DFT results

## In2Al2AsSb3 (P3m1)
GGA-PBEsol results
C44: 19.88 GPa
Voigt-Reuss-Hill Poisson ratio ν_VRH: 0.293
empirically predicted hardness HV: 3.676 GPa
polycrystalline P-wave velocity: 4.085 km s⁻¹
transverse acoustic velocity vT in polycrystalline form: 2.211 km s⁻¹
ΘD (elastic): 236.0 K

## NbCoSn half-Heusler
HSE06 results
enthalpy of formation: -0.22 eV atom⁻¹

## RbSiH2 (C2), -1% biaxial strain in the (100) plane
HSE06 results
calculated minimum direct energy gap: 3.043 eV

## W4S6TeSe (Cm)
r2SCAN+D3(BJ) results
volume: 19.4 Å³/atom

## Ta2WZrSe8 (P3m1)
optB88-vdW results
volume: 23.3 Å³/atom

## Li4Hf2ZnIn5 (I4/mmm)
r2SCAN+SOC results
calculated band-gap energy: 0.00 eV

## CrWCl6 (R-3)
r²SCAN results
remark: not the ground state; doubtful: the run may have ended in a false, metastable or unconverged electronic or spin state
magnetic moment: 0.47 Bohr magnetons per atom

## Cd3Al3Sb3SO2 (Cm)
GGA-PBEsol results
density of electronic states g(E) within roughly 0.4 eV on either side of the Fermi level: 0.151 states/eV per atom

## AgLaTe2 (R-3m)
r2SCAN+D4 results
remark: without LO-TO splitting
highest Γ-point phonon frequency: 127 1/cm

## Ti4Co7Ni (P2/m), at 5 GPa
GGA-PBEsol results
volume: 11.5 Å³/atom

## WRuCu2 (I4/mmm)
r²SCAN results
enthalpy of formation: 0.25 eV atom⁻¹

## Au3CoNi2O6 (C2/m)
GAM results
remark: not the ground state
magnetic moment: 0.17 Bohr magnetons per atom

## Cd2Zn2S3Te (R3m), -3% biaxial strain in the (0001) plane
LDA results
volume: 22.5 Å³/atom

## Cu3Co (Pmmm)
r²SCAN results
Voigt-Reuss-Hill Poisson ratio ν_VRH: 0.336
polycrystalline P-wave velocity: 5.014 km s⁻¹
transverse acoustic velocity vT in polycrystalline form: 2.490 km s⁻¹
ΘD (elastic): 369.2 K

## MgCu2SiSeTe3 (Cm), +2.25% biaxial strain in the (001) plane, other dimensions held
HSE06 results
softest optical mode frequency at q = 0 (negative if unstable): 55.65 1/cm

## PtAg5 (P-62m)
PET-MAD-S 1.6 (machine-learned potential) results
remark: without LO-TO splitting
highest Γ-point phonon frequency: 170 1/cm